Calculated properties

Compound & Symmetry & Theory & Result \\
\hline
Sc2Hf4C3S3 & C2/c & r2SCAN meta-GGA & average Bader charge of Sc 1.68 e; average Bader charge of Hf 1.91 e; average Bader charge of C -2.25 e; average Bader charge of S -1.42 e \\
KAc2AlO5 & I4/mcm & r2SCAN meta-GGA & average Bader charge of K 0.83 e; average Bader charge of Al 2.53 e; average Bader charge of Ac 2.24 e; average Bader charge of O -1.57 e \\
SrCu5In2 & Immm & r2SCAN meta-GGA & average Bader charge of Sr 1.36 e; average Bader charge of Cu -0.30 e; average Bader charge of In 0.08 e \\
USiAsO & Pmmn & r2SCAN meta-GGA & average Bader charge of U 2.15 e; average Bader charge of Si 0.30 e; average Bader charge of As -1.17 e; average Bader charge of O -1.29 e \\
Cu2HgSiS4 & I-42m & r2SCAN meta-GGA & average Bader charge of Cu 0.54 e; average Bader charge of Hg 0.61 e; average Bader charge of Si 2.62 e; average Bader charge of S -1.08 e \\
Sc3NiPt2In3 & P-62m & r2SCAN meta-GGA & average Bader charge of Sc 1.62 e; average Bader charge of Ni -0.86 e; average Bader charge of Pt -1.86 e; average Bader charge of In -0.09 e \\
SrMg2Ag2Sn2 & R-3m & r2SCAN meta-GGA & average Bader charge of Sr 1.40 e; average Bader charge of Mg 1.53 e; average Bader charge of Ag -0.91 e; average Bader charge of Sn -1.32 e \\
TlSnAsTe3 & P21/m & r2SCAN+rVV10 & average Bader charge of Tl 0.45 e; average Bader charge of Sn 0.74 e; average Bader charge of As 0.03 e; average Bader charge of Te -0.41 e \\
Rb6I2BrCl2 & C2/m & r2SCAN+rVV10 & average Bader charge of Rb 0.80 e; average Bader charge of I -0.84 e; average Bader charge of Br -0.86 e; average Bader charge of Cl -0.88 e \\
RaSrCaSeO6 & F-43m & r2SCAN meta-GGA & average Bader charge of Ra 1.61 e; average Bader charge of Sr 1.65 e; average Bader charge of Ca 1.57 e; average Bader charge of Se 2.89 e; average Bader charge of O -1.29 e \\
Sc6CoRh5 & Cmmm & r2SCAN meta-GGA & average Bader charge of Sc 1.55 e; average Bader charge of Co -1.11 e; average Bader charge of Rh -1.64 e \\
Ca6PdO8 & Fm-3m & r2SCAN meta-GGA & average Bader charge of Ca 1.54 e; average Bader charge of Pd 1.35 e; average Bader charge of O -1.33 e \\
La8Co3Rh & Cm & r2SCAN meta-GGA & average Bader charge of La 0.78 e; average Bader charge of Co -1.48 e; average Bader charge of Rh -1.75 e \\
CsRbSnSe2S & C2/m & r2SCAN+rVV10 & average Bader charge of Cs 0.81 e; average Bader charge of Rb 0.82 e; average Bader charge of Sn 1.38 e; average Bader charge of Se -1.00 e; average Bader charge of S -1.02 e \\
Zr4Rh3Cu & Pmmm & r2SCAN meta-GGA & average Bader charge of Zr 1.52 e; average Bader charge of Rh -1.65 e; average Bader charge of Cu -1.10 e \\
Sr2IrGe2 & C2/m & r2SCAN meta-GGA & average Bader charge of Sr 1.33 e; average Bader charge of Ir -1.35 e; average Bader charge of Ge -0.66 e \\